Experimentally, CdAl2Se4 (Fd-3m) has a density of 5.13 g/cm³ (spinel, metastable high-pressure phase, X-ray density). When spinel CdAl$_2$Se$_4$ is calculated with r2SCAN+rVV10, the density ρ is 5.05 g/cc, the signed distance to the hull of all other phases (positive above) is 40 meV/atom and the energy of cohesion is 3.72 eV atom⁻¹.

We ran r²SCAN on orthorhombic PdAg$_4$Cd$_2$In$_2$ (space group Fmmm) and found that its magnetic moment per atom is 0.0 Bohr magnetons per atom.